Computed values

Calculations on CaRh2 (Fd-3m) with BLYP yield a density of states within about 0.2 eV of the Fermi level of 1.179 states/eV per atom.
With DFT-LDA, we obtain for Rh5Fe (P4/mmm, No. 123) (at 15 GPa) (remark: not the ground state) a density of states within about 0.2 eV of the Fermi level of 1.278 states/eV per atom, a spin polarisation near the Fermi level of 7.58 % and a largest spin moment on one atom of 1.523 μB.
Calculations on rutile-type ruthenium dioxide (sheared by +1.5% between the [110] and [001] axes) with DFT-LDA yield a density of states within about 0.2 eV of the Fermi level of 0.573 states/eV per atom, an energy relative to the unstrained cell of 0.828 meV/atom and a shear stress of 1.761 GPa.
Calculations on Ta4Pt5Pd (P4/mmm) (+3% uniaxial strain along [100]) with GGA-PBEsol yield a density of states within about 0.2 eV of the Fermi level of 0.709 states/eV per atom and a uniaxial stress, positive in tension of 7.951 GPa.